## rhombohedral BiSbSe3 (space group No. 160), freestanding sheet, 1 monolayer
r²SCAN+D3(BJ) results
remark: doubtful
E_vac − E_VBM: 5.8 eV

## orthorhombic ordered LiTa0.5Nb0.5O3 (space group No. 38)
PBEsol results
remark: without LO-TO splitting
top zone-centre optical mode: 882 cm-1